Calculated properties

(0001)-oriented beta-Si3N4 with surface concentrations of 6.0 NH2/nm2 and 6.0 NH/nm2, reaction N-SiI3* + NH3 → N-SiI2(NH2)* + HI (co-reactant's ligand exchange; following N-H* + SiI4 → N-SiI3* + HI; the grafted Si is bonded to one NH of the surface), 1.50 nm² surface cell / transition-state theory on RPBE//r²SCAN+rVV10 (remark: r2SCAN+rVV10 missed its lab check on barriers) / log10 of the rate of crossing the barrier in s⁻¹ (from the gas at 1 Torr, per free site, 100 °C) -8.7 / log10 of the rate of crossing the barrier in s⁻¹ (from the gas at 1 Torr, per free site, 200 °C) -6.6 / log10 of the rate of crossing the barrier in s⁻¹ (from the gas at 1 Torr, per free site, 300 °C) -5.2 / log10 of the rate of crossing the barrier in s⁻¹ (from the gas at 1 Torr, per free site, 400 °C) -4.3